DFT results

[PBEsol ΔSCF on r2SCAN+rVV10 geometries] bare (010) surface of NiSi (space group Pnma, b < a and b < c), surface Si atom (bonded to 4 Ni and Si, and to Zr of the adsorbate; 0.2 Å above the adsorbate-free surface's top heavy atom) beside intact adsorbed Zr(NMe2)4, coverage = 0.44/nm2 (remark: its lab check passed, but had no case like this; the thin slab distorts; the surface is metastable, as it has a lower form; partly dissociated, with a bond stretched by over 18%): Si 2p3/2 binding energy (referenced to the Fermi level, calibrated to one measured line) = 98.95 eV, Si 2p3/2 core-level shift with respect to the substrate line = -0.82 eV